Calculated properties

Within r²SCAN+rVV10, ZrAuGa (P-6m2) is found to have a net magnetic moment μ of 0.00 μB per atom.
Within r²SCAN+U+rVV10, Cr2Si2O7 (C2/m) is found to have a net magnetic moment μ of 0.00 μB per atom.
Sn3Te4 (Pm-3m) was studied in r²SCAN+rVV10, where its net magnetic moment μ equals 0.00 μB per atom.
Within r2SCAN, MgNiGe (Pnma) is found to have a net magnetic moment μ of 0.00 μB per atom.
Within r2SCAN, YBi(AsO4)2 (I-4m2) is found to have a net magnetic moment μ of 0.00 μB per atom.
Within HSE06, AuAlS2 (R-3m) is found to have a net magnetic moment μ of 0.00 μB per atom.
Ca5Sb2Te2 (Cmce) was studied in r2SCAN, where its net magnetic moment μ equals 0.00 μB per atom.
Within r²SCAN+U, manganese(IV) selenite (Mn(SeO3)2) (P21/c) is found to have a net magnetic moment μ of 0.33 μB per atom.